Simulation summary

According to r²SCAN+D3(BJ)-ATM, Ti<sub>3</sub>ZrO<sub>8</sub> in Cm (+2.4% biaxial strain in the (100) plane, other dimensions held) (remark: doubtful) has an electron effective mass of 2.50 electron masses.

According to HSE06@PBE, GaIn<sub>3</sub>Se<sub>2</sub>S<sub>2</sub> in P3m1 (+3% biaxial strain in the (0001) plane, other dimensions held) has a calculated smallest direct gap of 0.800 eV.

At the MACE-MPA-0 (machine-learned potential) level, Zn<sub>12</sub>MoW in R-3m shows an elastic constant C44 of 55.51 GPa, a Poisson's ratio (Hill average) of 0.294, a longitudinal speed of sound in a polycrystal of 5.243 km/s, a transverse speed of sound in a polycrystal of 2.834 km/s and an elastic Debye temperature of 371.9 K.

At the vdW-DF-C09 level, Al<sub>4</sub>Cu<sub>3</sub>Ni in P4/mmm (remark: doubtful: it includes the strain energy of another functional's geometry) shows a formation energy of -0.31 eV per atom.